First-principles data

At the DFT-HSE06 level, tetragonal LuSbO4 in No. 141 shows a compression modulus of 132 GPa.
According to DFT-PBEsol, tetragonal Al2ZnTa in No. 119 has a compression modulus of 136 GPa.